First-principles data

| formula | symmetry | theory | average of the 4 shortest interatomic distances from the Ag site [Å] |
|---|---|---|---|
| ordered AgBS0.5TeSe0.5 | C2, no. 5 | DFT (r2SCAN) | 2.744 |